DFT results

Q: What does r2SCAN give for Pb3O(OH)2I2 in C2/m?
A: The r2SCAN band gap without spin-orbit coupling is 2.70 eV.

Task: estimate the r2SCAN result for Sc₆As₅P in C2/m.
Answer: distance between the nearest scandium and phosphorus atoms 2.69 Å and distance between the nearest scandium and arsenic atoms 2.72 Å